DFT results

- ordered VS0.5Se1.5 (Pmm2): rVV10 volume 20.3 Å³/atom
- Y2TaN3O (Immm), at 15 GPa: vdW-DF3-opt1 volume 12.6 Å³/atom